DFT results

1. tetragonal Pd4Zn2SnGe [#123], Li replacing Zn (Li_Zn) (8-fold site), 1 in 8: r2SCAN meta-GGA lattice parameter a 4.353 Å, c 6.392 Å, average nearest-neighbor distance at the 8-coordinate dopant site 2.677 Å, ΔV/V (per-atom volumes) -0.856 %